Computed values

With r²SCAN+rVV10, we obtain for MgPuO2(OH)4·2H2O [P1] an incompressibility of 73 GPa, a modulus of elasticity in shear of 22 GPa and a Young's modulus E of 61 GPa.
With r²SCAN, we obtain for Bi2HgF8 [C2/m] an incompressibility of 72 GPa, a modulus of elasticity in shear of 26 GPa and a Young's modulus E of 68 GPa.
With r²SCAN, we obtain for Ca5Pt3Au2 [P4/mmm] an incompressibility of 66 GPa, a modulus of elasticity in shear of 28 GPa and a Young's modulus E of 74 GPa.
Calculations on ScPt2Al [P63/mmc] with r²SCAN yield an incompressibility of 164 GPa, a modulus of elasticity in shear of 46 GPa and a Young's modulus E of 127 GPa.
With r²SCAN, we obtain for LiVAs [P4/nmm] an incompressibility of 57 GPa, a modulus of elasticity in shear of 41 GPa and a Young's modulus E of 98 GPa.
Calculations on Ge2As2Te5 [P-3m1] with r²SCAN+rVV10 yield an incompressibility of 40 GPa, a modulus of elasticity in shear of 29 GPa and a Young's modulus E of 70 GPa.
Calculations on Na6SbOI [F-43m] with r²SCAN+rVV10 yield an incompressibility of 20 GPa, a modulus of elasticity in shear of 12 GPa and a Young's modulus E of 31 GPa.
With r²SCAN, we obtain for Co4Be3As [Im-3m] an incompressibility of 226 GPa, a modulus of elasticity in shear of 143 GPa and a Young's modulus E of 354 GPa.
With r²SCAN, we obtain for Li4In [R-3m] an incompressibility of 22 GPa, a modulus of elasticity in shear of 14 GPa and a Young's modulus E of 36 GPa.
Calculations on Mg2Cu2ZnSi [Cmcm] with r²SCAN yield an incompressibility of 100 GPa, a modulus of elasticity in shear of 64 GPa and a Young's modulus E of 157 GPa.
Calculations on KV2O4 [P21/m] with r²SCAN+U yield an incompressibility of 82 GPa, a modulus of elasticity in shear of 40 GPa and a Young's modulus E of 103 GPa.
Calculations on TiVO4 [Pca21] with r²SCAN+U yield an incompressibility of 241 GPa, a modulus of elasticity in shear of 128 GPa and a Young's modulus E of 326 GPa.
Calculations on Ag6V2F9 [C2/c] with r²SCAN+U yield an incompressibility of 58 GPa, a modulus of elasticity in shear of 17 GPa and a Young's modulus E of 47 GPa.
Calculations on CsCuNi2S4 [Cmmm] with r²SCAN yield an incompressibility of 24 GPa, a modulus of elasticity in shear of 7 GPa and a Young's modulus E of 19 GPa.
Calculations on Ni2UO6 [P312] with r²SCAN+rVV10 yield an incompressibility of 220 GPa, a modulus of elasticity in shear of 82 GPa and a Young's modulus E of 219 GPa.
With r²SCAN, we obtain for Be3N2 [P63/mmc] an incompressibility of 223 GPa, a modulus of elasticity in shear of 189 GPa and a Young's modulus E of 442 GPa.
With r²SCAN, we obtain for CaZrN2 [R-3m] an incompressibility of 175 GPa, a modulus of elasticity in shear of 133 GPa and a Young's modulus E of 319 GPa.
Calculations on ZrNiGa [P-62m] with r²SCAN yield an incompressibility of 154 GPa, a modulus of elasticity in shear of 84 GPa and a Young's modulus E of 213 GPa.
Calculations on Y3Ag3Sn2Se8 [R-3m] with r²SCAN+rVV10 yield an incompressibility of 62 GPa, a modulus of elasticity in shear of 24 GPa and a Young's modulus E of 64 GPa.
Calculations on SiB2O5 [P-6] with r²SCAN yield an incompressibility of 14 GPa, a modulus of elasticity in shear of 7 GPa and a Young's modulus E of 18 GPa.
With r²SCAN, we obtain for Lu3PtAg2Al3 [P-62m] an incompressibility of 99 GPa, a modulus of elasticity in shear of 45 GPa and a Young's modulus E of 117 GPa.
Calculations on Sc2Al [P-62c] with r²SCAN yield an incompressibility of 72 GPa, a modulus of elasticity in shear of 45 GPa and a Young's modulus E of 113 GPa.
With r²SCAN, we obtain for CdAl2GeN4 [I-42m] an incompressibility of 189 GPa, a modulus of elasticity in shear of 100 GPa and a Young's modulus E of 255 GPa.
Calculations on ScCoSi2 [P63/mmc] with r²SCAN yield an incompressibility of 144 GPa, a modulus of elasticity in shear of 103 GPa and a Young's modulus E of 249 GPa.